formula; method; distance to the nearest Pt atom (at its lowest site) [Å]; height above the clean surface's outermost atom (at its lowest site) [Å]; Bader charge (at its lowest site) [e]; magnitude of its Hirshfeld spin moment (at its lowest site) [μB]
Pd adatom on Pt(100); r2SCAN+rVV10; 2.63; 1.68; 0.13; 0.00